First-principles data

With rev-vdW-DF2, we obtain for the band of the Si-O stretch of O bonded to Mg and Si (one mode per cell) at the reacting site after the step Mg-O-H* + HfCl4 → Mg-O-HfCl3* + HCl (earlier: MgCp2 binds at O-H and loses Cp as CpH, then H2O replaces the grafted group's Cp with OH, releasing CpH) on hydroxylated (101) face of α-cristobalite SiO₂ with 4.9 OH nm⁻² present as single silanols (1.6 nm² cell) (remark: not checked against measurements; the product may have lower forms) an infrared intensity I⊥ (per cell, field perpendicular to the surface plane) of 140 km/mol. With r2SCAN+rVV10, we obtain for the band of the antisymmetric Mo-F stretch of F bonded to Mo (one mode per cell) at the reacting site after the step O-H* + O-MoF5* → (O)2MoF4* + HF (earlier: MoF6 binds at O-H and loses F as HF) on α-Al₂O₃(0001) (hydroxylated, bridging OH: 15.3 nm⁻²) (1.4 nm² cell) (remark: not checked against measurements; the product may have lower forms; less sure, as it couples to atoms that were held) an infrared intensity I⊥ (per cell, field perpendicular to the surface plane) of 0.1 km/mol. Calculations on the band of the antisymmetric Hf-N stretch of N bonded to two C and Hf (mixed with the rock of CH3 bonded to C; one mode per cell) at the reacting site after the step Si-H* + Hf(NEtMe)4 → Si-Hf(NEtMe)3* + HNEtMe on Si(111) with 100% of its topmost atoms present as Si–H (one H each) (1.2 nm² cell) with rev-vdW-DF2 (remark: not checked against measurements; the product may have lower forms) yield an infrared intensity I⊥ (per cell, field perpendicular to the surface plane) of 0.0 km/mol. Calculations on the band of the rock of CH3 bonded to Si (the highest in wavenumber of 3 such; 3 modes per cell) at the reacting site after the step N-H* + SiMe3(NMe2) → N-SiMe3* + HNMe2 on aminated monoclinic HfO₂(001) with 3.8 bridging NH₂ and 3.8 bridging OH per square nanometre (1.1 nm² cell) with DFT (PBEsol) (remark: not checked against measurements; the product may have lower forms) yield an infrared intensity I⊥ (per cell, field perpendicular to the surface plane) of 130 km/mol. With DFT (PBEsol), we obtain for the band of the skeletal bend at N bonded to two C and two Ru (mixed with the rock of CH3 bonded to N; the higher in wavenumber of 2 such; one mode per cell) at the reacting site after the step Ta(NMe2)5 → Ta(NMe2)4* + NMe2* on adsorbate-free Ru(0001) (1.0 nm² cell) (remark: not checked against measurements; another conformer than in r2SCAN+rVV10; the product may have lower forms) an infrared intensity I⊥ (per cell, field perpendicular to the surface plane) of 2.2 km/mol. Calculations on the band of the rock of BH2 bonded to B and N (one mode per cell) at the reacting site after the step N-H* + B2H6 → N-B2H5* + H2 on (0001) face of beta-Si₃N₄ carrying 6.0 NH₂ sites and 6.0 NH sites per nm² (1.5 nm² cell) with rev-vdW-DF2 (remark: not checked against measurements; the product may have lower forms) yield an infrared intensity I⊥ (per cell, field perpendicular to the surface plane) of 0.6 km/mol. With rev-vdW-DF2, we obtain for the band of the antisymmetric Si-C stretch of CH3 bonded to Si (mixed with the rock of CH3 bonded to Si; 2 modes per cell) at the reacting site after the step O-H* + SiMe3(NMe2) → O-SiMe3* + HNMe2 on hydroxylated monoclinic ZrO₂(1̄11) (bridging OH density 4.5 nm⁻²) (1.3 nm² cell) (remark: not checked against measurements; the product may have lower forms) an infrared intensity I⊥ (per cell, field perpendicular to the surface plane) of 0.2 km/mol. With r2SCAN+rVV10, we obtain for the band of the C-H stretch of CH3 bonded to N (the 2nd highest in wavenumber of 3 such; one mode per cell) at the reacting site before the step NMe2* + H* → HNMe2 (earlier: HNMe2 dissociates at a bond to H) on bare Ir(111) (1.0 nm² cell) (remark: not checked against measurements) an infrared intensity I⊥ (per cell, field perpendicular to the surface plane) of 1.5 km/mol. With r2SCAN+rVV10, we obtain for the band of the rock of CH3 bonded to N (the 2nd highest in wavenumber of 3 such; 3 modes per cell) at the reacting site after the step O-H* + Hf(NMe2)4 → O-Hf(NMe2)3* + HNMe2 on AlN(101̄0) fully covered with Al–OH and N–H groups (one adsorbate per top-layer Al or N) (0.9 nm² cell) (remark: not checked against measurements; noisy force constants; the product may have lower forms) an infrared intensity I⊥ (per cell, field perpendicular to the surface plane) of 2.4 km/mol. With rev-vdW-DF2, we obtain for the band of the antisymmetric deformation of CH3 bonded to two Rh (the higher in wavenumber of 2 such; one mode per cell) at the reacting site before the step Me* + H* → CH4 (earlier: CH4 dissociates at a bond to H) on bare Rh(111) (1.0 nm² cell) (remark: not checked against measurements) an infrared intensity I⊥ (per cell, field perpendicular to the surface plane) of 0.0 km/mol. Calculations on the band of the symmetric Zn-F stretch of F bonded to two Zn (4 modes per cell) on fluorinated wurtzite ZnO(10-10), with 11.9 F per nm² (1.3 nm² cell) with rev-vdW-DF2 (remark: not checked against measurements) yield an infrared intensity I⊥ (per cell, field perpendicular to the surface plane) of 150 km/mol. With DFT (PBEsol), we obtain for the band of the rock of GeH3 bonded to Si (mixed with the motion of the slab's own bonds; 2 modes per cell) at the reacting site after the step GeH4(g) → GeH3* + H* (at the two atoms of one dimer (bare Si and bare Si)) on clean 2×1-reconstructed Si₀.₅Ge₀.₅(001) surface (2.5 nm² cell) (remark: not checked against measurements; the product may have lower forms) an infrared intensity I⊥ (per cell, field perpendicular to the surface plane) of 0.7 km/mol.